Simulation summary

CdCrSe2 (space group R3m), (11-20) surface plane, 6.2-Å-thick slab; WC; work function 4.6 eV
GaTe (gallium monotelluride), V_Ga^{0} (site 3 of 3) in a sheet, 36-atom simulation cell; PBE; work function 5.1 eV
Al, (111) film, about 12 Å thick, with Sb for the outermost Al; r2SCAN; work function 4.1 eV
PtNiAl2 (space group Pmmm), (110) surface plane, 6.4-Å-thick slab; PBEsol; work function 4.7 eV
Hf2ZrC3 (space group P-3m1), (10-10) surface plane, 5.7-Å-thick slab; PBE; work function 4.1 eV
PtBi2 (platinum dibismuthide) (space group I4/mmm), (100) surface plane, 8.5-Å-thick slab; PBEsol; work function 4.4 eV
NiAs-type chromium monoantimonide (space group P6_3/mmc), (11-20) surface plane, 4.0-Å-thick slab; LDA; work function 5.1 eV
CdCl2 (cadmium dichloride), V_Cd^{0} in a sheet, 36-atom simulation cell; PBE; work function 8.0 eV
W3Mo (space group Immm), (010) surface plane, 4.5-Å-thick slab; PBE; work function 4.5 eV
Ba2IrO4, (001) surface slab, ≈13-Å-thick layer with the outermost Ba substituted by Sr, indices in the ordered crystal's lattice basis; revPBE; work function 2.0 eV
ScNi2Si2 (space group I4/mmm), (100) surface, 5.7 Å film; PBE; work function 4.4 eV
CoNiGeSi (space group Pmm2), (110) surface plane, 6.7-Å-thick slab; r2SCAN; work function 4.8 eV
MoW3Te8, two-dimensional (2D) nanosheet; revPBE; work function 4.4 eV
FeSb2 (iron diantimonide), (001) surface slab, ~8 Å thick; AM05; work function 4.2 eV
cubic columbium carbide, (001) surface plane, 6.7-Å-thick slab; optB88-vdW; work function 4.0 eV [experimental value: NbC (Fm-3m): work function = 4.02 eV (298 K)]
NiAgIn (space group P3m1), (11-20) surface plane, 8.9-Å-thick slab; PBEsol; work function 4.5 eV